Computed values

Within DFT (PBE), CeO8Zr3 [Pm-3m] (remark: doubtful: the cell and its end members may not have kept one structure) is found to have a ΔE_mix vs. Fm-3m CeO2 and Fm-3m ZrO2 of 33.47 meV per atom.